one Zr atom on free-standing graphene with a four-atom vacancy (one C plus its three nearest neighbours removed) whose 6 rim atoms each carry one H | rev-vdW-DF2 on r²SCAN+rVV10 geometries (remark: the same calculation in r2SCAN+rVV10 missed its lab check) | binding energy (at its deepest site, against the free atom, positive if bound): 4.13 eV | energy relative to the free atom (at the transition state for passing through): -3.77 eV | energy relative to an adatom on the pristine sheet (at its deepest site): -1.97 eV | energy relative to an adatom on the pristine sheet (at the transition state for passing through): -1.62 eV
1H-WS2 monolayer, free-standing, with one top-side S point vacancy and one V atom | HSE06+rVV10 on r²SCAN+rVV10 geometries (remark: the same calculation in r2SCAN+rVV10 missed its lab check) | binding energy (at its deepest site, against the free atom, positive if bound): 3.64 eV | energy relative to the free atom (at the transition state for passing through): 1.05 eV | energy relative to an adatom on the pristine sheet (at its deepest site): -2.12 eV | energy relative to an adatom on the pristine sheet (at the transition state for passing through): 2.57 eV
Al (aluminium) (space group Fm-3m, cubic), Cu-S complex (substitutional Cu and off-center substitutional S on two Al sites), 108-site supercell | RPBE on rescaled r²SCAN geometries (remark: the same calculation in r2SCAN missed its lab check on indium's pairs in Cu and Ag; takes r2SCAN's k-mesh correction, which is too large for this functional; may include binding to the vacancy beside S; may not be converged with the k-mesh) | binding energy (of the most stable configuration found, positive if they attract): 0.096 eV
one Ni atom adsorbed on a freestanding 1H-MoS2 monolayer bearing one upper-surface V_S, at 2% biaxial tension | HSE06+rVV10 on r²SCAN+rVV10 geometries (remark: the same calculation in r2SCAN+rVV10 missed its lab check) | binding energy (at its deepest site, against the free atom, positive if bound): 3.71 eV | energy relative to the free atom (at the transition state for passing through): -0.39 eV | energy relative to an adatom on the pristine sheet (at its deepest site): -1.33 eV | energy relative to an adatom on the pristine sheet (at the transition state for passing through): 1.99 eV
lone manganese atom on a free-standing one-layer 1H-MoSe2 membrane with one missing Se atom in the top face | RPBE on r²SCAN+rVV10 geometries (remark: the same calculation in r2SCAN+rVV10 missed its lab check) | binding energy (at its deepest site, against the free atom, positive if bound): 2.83 eV | energy relative to the free atom (at the transition state for passing through): 0.01 eV | energy relative to an adatom on the pristine sheet (at its deepest site): -2.66 eV | energy relative to an adatom on the pristine sheet (at the transition state for passing through): 0.18 eV
lone cobalt atom on a free-standing one-layer 1H-MoSe2 membrane with one missing Se atom in the top face | r²SCAN+rVV10 (remark: this method missed its lab check) | binding energy (at its deepest site, against the free atom, positive if bound): 3.86 eV | energy relative to the free atom (at the transition state for passing through): -1.32 eV | energy relative to bulk Co (at its deepest site): 1.03 eV | energy relative to bulk Co (at the transition state for passing through): 3.57 eV | energy relative to an adatom on the pristine sheet (at its deepest site): -1.86 eV | energy relative to an adatom on the pristine sheet (at the transition state for passing through): 0.68 eV
single Sr atom on freestanding graphene containing a 21.8° tilt grain boundary composed of 5-7 rings | RPBE on r²SCAN+rVV10 geometries (remark: the same calculation in r2SCAN+rVV10 missed its lab check) | binding energy (at its deepest site, against the free atom, positive if bound): 1.04 eV | energy relative to the free atom (at the transition state for passing through): 9.71 eV | energy relative to an adatom on the pristine sheet (at its deepest site): -0.68 eV | energy relative to an adatom on the pristine sheet (at the transition state for passing through): 10.07 eV
Li adatom on free-standing O-doped 1H-MoSe2 monolayer (one upper-face Se replaced by O) | RPBE on r²SCAN+rVV10 geometries (remark: the same calculation in r2SCAN+rVV10 missed its lab check) | binding energy (at its deepest site, against the free atom, positive if bound): 1.60 eV | energy relative to the free atom (at the transition state for passing through): 2.10 eV | energy relative to an adatom on the pristine sheet (at its deepest site): -0.52 eV | energy relative to an adatom on the pristine sheet (at the transition state for passing through): 3.18 eV